DFT results

Task: estimate the LDA on r²SCAN+rVV10 geometries result for a substrate-free (0001) slab of 4 cation planes cut from hexagonal La2O3 (space group P-3m1) (indexed on a 3.9 × 3.9 × 6.1 Å cell, 2×2 cell, with 1 H2O taken up on each face per 53 Å² cell) (remark: not checked against measurements; it may have no barrier to the lower form; sensitive to the arrangement of H; only metastable).
Answer: magnitude of the difference between its faces' vacuum levels 0.00 eV

Task: estimate the r²SCAN on r²SCAN+rVV10 geometries result for C2/m β-Ga2O3 as a free-standing (001) film of 5 cation layers (indexed on a 12.2 × 3.0 × 5.8 Å cell, bare) (remark: not checked against measurements).
Answer: magnitude of the difference between its faces' vacuum levels 1.32 eV

Task: estimate the r²SCAN on r²SCAN+rVV10 geometries result for a free-standing 6-cation-layer film of BCT-AlN (P42/mnm) with (100) faces (indexed on a 5.3 × 5.3 × 3.1 Å cell, 2×1 cell, with 3 H2O taken up on each face per 33 Å² cell) (remark: not checked against measurements; sensitive to the arrangement of H).
Answer: magnitude of the difference between its faces' vacuum levels 0.00 eV

Task: estimate the r²SCAN+rVV10 result for a free-standing (100) film of 6 cation layers cut from antipolar orthorhombic (Pbca) Hf0.5Zr0.5O2 (indexed on a 10.0 × 5.2 × 5.1 Å cell, Hf and Zr in alternate planes, with 2 NH3 taken up on each face per 27 Å² cell) (remark: not checked against measurements; sensitive to the arrangement of H).
Answer: magnitude of the difference between its faces' vacuum levels 0.00 eV